HSE06 run on 4H-SiC (space group P6₃mc), V_Si–F_C, 4H polytype, charge state +1, S = 1, at the hexagonal Si and quasi-cubic C sites, approximately Cs symmetry (remark: such values missed their lab check; not corrected for spin contamination; values under 150 MHz may be the supercell's) finished: electron spin dipole-dipole part of the fine-structure parameter D = 1942 MHz, absolute value of the rhombic ZFS parameter E (spin-spin part) = 32 MHz